First-principles data

When La3BiO4Br4 (Pmm2) is calculated with r2SCAN+rVV10, the VB1–VB2 splitting is 0.04 eV. When SrPt2B (P6_222) is calculated with r2SCAN, the interband imaginary permittivity ε″ at 3 eV is 10 and the interband imaginary permittivity ε″ at 5 eV is 6.1. We ran HSE06 on HgCrSbCl6 (P312) and found that its theoretical smallest direct band-gap energy E_g,dir is 2.16 eV and its theoretical band gap with SOC is 2.08 eV. We ran r2SCAN on V13Fe2 (P-1) and found that its partial DOS of V 3d states at E_F per eV and V atom is 0.90 and its partial DOS of Fe 3d states at E_F per eV and Fe atom is 0.39. When Sr6TeSe3S2 (C2/m) is calculated with r2SCAN+rVV10, the ∂E_g/∂p is -58.5 meV/GPa, the theoretical change in band gap per unit volumetric strain is 2.71 eV, the theoretical dE_g^dir/d ln V is 2.61 eV and the B is 46.4 GPa. When FePt2 (P-62m) is calculated with r2SCAN, the colour parameter L* is 80, the CIE 1976 a* coordinate is 4, the CIE 1976 b* coordinate is 1 and the colour coordinate C* (CIELAB) is 4. We ran HSE06 on calcium hexaaluminate (CaAl12O19) (P6_3mc) and found that its theoretical energy gap is 6.39 eV. When BaSrIn (Pnma) is calculated with r2SCAN, the worst-axis ρ_0λ is 53.4 ×10⁻¹⁶ Ω m². When B2 ScPt is calculated with r2SCAN, the bulk modulus K is 151 GPa. We ran r2SCAN+rVV10 shifted to the HSE06 gap on InSbS (Cm) and found that its theoretical optical absorption onset relative to E_g is 0.36 eV, its photon energy at which the direct absorption coefficient reaches 10 μm⁻¹ is 2.15 eV, its direct optical absorption coefficient α at λ = 589 nm is 8.3 per μm and its theoretical maximum power conversion efficiency of a 0.5 μm thick solar cell from direct absorption is 23.7 %. We ran r2SCAN+rVV10 on CaLa3As4 (Pm-3m) and found that its partial DOS of Ca 3d states at E_F per eV and Ca atom is 0.18, its partial DOS of La 5d states at E_F per eV and La atom is 0.23, its partial DOS of La 4f states at E_F per eV and La atom is 0.12, its partial DOS of As 4s states at E_F per eV and As atom is 0.003 and its partial DOS of As 4p states at E_F per eV and As atom is 0.96. When Sc3I7Cl (Cm) is calculated with r2SCAN+rVV10, the cell volume per atom is 35.1 Å³ per atom. We ran r2SCAN on YAu4Zn2 (I4/mmm) and found that its ε_1 at 633 nm is -8.8 and its ε_2 at 633 nm is 19. When Ca2ZnSb (Amm2) is calculated with r2SCAN+rVV10, the interband imaginary permittivity ε″ at 0.5 eV is 3.7, the interband imaginary permittivity ε″ at 0.75 eV is 2.9, the interband imaginary permittivity ε″ at 1 eV is 3.5, the interband imaginary permittivity ε″ at 1.25 eV is 5.5, the interband imaginary permittivity ε″ at 1.5 eV is 6.8 and the interband imaginary permittivity ε″ at 2 eV is 20. When MgV2O4 (P1) is calculated with r2SCAN+U, the n(V 3d) per atom summed over filled states is 3.1, the centroid of the occupied V 3d PDOS (E_VBM = 0) is -2.59 eV, the n(O 2p) per atom summed over filled states is 5.2 and the centroid of the occupied O 2p PDOS (E_VBM = 0) is -4.56 eV. When Li2EuScF8 (I-4) is calculated with r2SCAN shifted to the HSE06 gap, the static index of refraction (electronic only) is 1.47, the electronic dielectric constant is 2.15, the refractive index n (λ = 589 nm) is 1.47, the optical birefringence (λ → ∞) is 0.013, the birefringence Δn at 589 nm is 0.014 and the reciprocal dispersive power is 110. When TlAg2MnS4 (I-42m) is calculated with HSE06, the theoretical energy gap is 0.00 eV. We ran r2SCAN on AgMg2Nb2O8 (P-1) and found that its elastic stiffness C45 is 2.6 GPa, its elastic stiffness C46 is -3.4 GPa and its elastic stiffness C56 is 2.4 GPa. When Ba2RhPt3Ga4 (P-4m2) is calculated with r2SCAN, the elastic stiffness C11 is 136 GPa, the elastic stiffness C12 is 76.8 GPa, the elastic stiffness C13 is 73.1 GPa, the elastic stiffness C33 is 109 GPa, the elastic stiffness C44 is 42.1 GPa and the elastic stiffness C66 is 27.8 GPa. We ran r2SCAN on MnPd3Au2 (Cmmm) and found that its worst-axis ρ_0λ is 14.5 ×10⁻¹⁶ Ω m² and its degree of spin polarization of the current is 28 %. When Fe11Si5 (Pm-3m) is calculated with r2SCAN, the volume dependence of the magnetic moment, ∂ln m/∂ln V is 1.61 and the B is 234 GPa. When Sc2Rh2Au (P4/mbm) is calculated with r2SCAN, the R(450 nm) is 51 %, the R(550 nm) is 54 %, the R(633 nm) is 58 % and the R(650 nm) is 59 %. We ran r2SCAN on LaMg6Zn2 (P4/mmm) and found that its R(450 nm) is 77 %, its R(550 nm) is 74 %, its R(633 nm) is 72 % and its R(650 nm) is 71 %. We ran r2SCAN on YZnGa (Immm) and found that its Bader partial charge averaged over Y sites is 1.62 e, its Bader partial charge averaged over Zn sites is -0.64 e and its Bader partial charge averaged over Ga sites is -0.97 e.